crystal  theory  separation work [J m-2]  shortest nearest-neighbour distance across the interface [Å]  interfacial dipole shift [eV]
tetragonal SnO2 (100)/cubic Ge (110) stack  r²SCAN+rVV10  1.56  1.82  1.07